Calculated properties

With HSE, we obtain for Mg on Hf's site next to Si on Hf's site in monoclinic HfO2 [P21/c] (charge -1, spin 1/2, about C1 symmetry, nucleus: Si with 5 O at 1.67 to 1.84 Å, part of the defect, 1.72 Å from the atom with the most spin) (remark: this charge is never the stable one; the isotropic part lacks core polarization) a principal ²⁹Si hyperfine value (smallest in size) of 20.9 MHz, a principal ²⁹Si hyperfine value (middle in size) of 22.3 MHz and a principal ²⁹Si hyperfine value (largest in size) of 22.9 MHz.
Calculations on an ordered monolayer of the carboxylic acid C7H5F9O2 (R-COOH → RCOO* + ½ H2, R = 1H,1H,2H,2H-perfluorohexyl) on Ir(111) (clean surface) (2.62 molecules per nm², 1 per cell) with r2SCAN+rVV10 on rev-vdW-DF2 geometries (remark: not checked against measurements) yield a work function of the uncoated surface of 5.65 eV.